Calculated properties

Formula & Space group & Method & Remark & Result \\
\hline
Ba2ScTaSe6 & R-3m & r2SCAN+rVV10 & - & abs. cross section per particle volume (small sphere in water, 400–700 nm) 14 μm²/μm³; abs. cross section per particle volume (small sphere in water, 700–1350 nm) 4.6 μm²/μm³ \\
orthorhombic GaIrY & Pnma, no. 62 & r²SCAN & - & electronic DOS at the Fermi energy 0.67 per eV per atom \\
Sr3SnN & C2/m & r2SCAN with spin–orbit coupling & - & valence-band spin splitting 0.00 meV; α (VB spin splitting) 0.00 eV Å; conduction-band spin splitting Δ_c 0.00 meV; CB spin-splitting coefficient α 0.00 eV Å \\
rhombohedral CsErSe2 & R-3m, no. 166 & r2SCAN+rVV10 & 4f levels left out & ΔE_hull 0.0 meV per atom; volumetric mass density 6.10 g cm⁻³ \\
tetragonal GaMg5Pd4 & P4/mmm, no. 123 & r²SCAN & - & cell volume per atom 16.2 A^3/atom \\
Ba5Ca4 & I4/mmm & r²SCAN & - & magnetization M 0.00 Bohr magnetons per atom \\
EuPd3B & Pm-3m & r²SCAN & - & abs. cross section per particle volume (small sphere in water, 400–700 nm) 21 μm²/μm³; abs. cross section per particle volume (small sphere in water, 700–1350 nm) 9.6 μm²/μm³ \\
orthorhombic C4H4BaO6 (barium tartrate) & P2_12_12_1, no. 19 & r2SCAN+rVV10 shifted to the HSE06 gap & - & index of refraction along a at a wavelength of 589 nm 1.70; refractive index along the b axis at 589 nm 1.69; refractive index along the c axis at 589 nm 1.63 \\
monoclinic CoGe2Sm2 & C2/m, no. 12 & r²SCAN & - & 5d-projected local density of states at the Fermi level per eV per samarium atom 0.61; 3d-projected local density of states at the Fermi level per eV per cobalt atom 0.87; 4s-projected local density of states at the Fermi level per eV per germanium atom 0.016; 4p-projected local density of states at the Fermi level per eV per germanium atom 0.21 \\
tetragonal AlGe3La2Rh4 & P-4m2, no. 115 & r²SCAN & - & cell volume per atom 18.6 A^3/atom \\
Y6AuP2Se3 & C2/m & r²SCAN & - & reflection dip wavelength λ_dip 530 nm; dip reflectance 21 % \\
monoclinic Ag2AuTe2 & C2/m, no. 12 & r2SCAN+rVV10 & - & electronic DOS at the Fermi energy 0.30 per eV per atom \\